Computed values

According to LDA, monoclinic Hf0.5Zr0.5O2 (P21/c) alloyed with La and Ta at 6.25% and 6.25% of the metal sites, respectively (epitaxial constraint: polar phase (001), biaxial strain +2%, orientation of lowest energy for this phase, 1 SQS, Hf14Zr14La2Ta2O64) (remark: not checked against measurements) has a shortest pseudocubic lattice parameter of 5.121 angstrom, a pseudocubic lattice parameter bpc, with apc ≤ bpc ≤ cpc of 5.135 angstrom and a long-axis lattice parameter of the pseudocubic cell of 5.320 angstrom.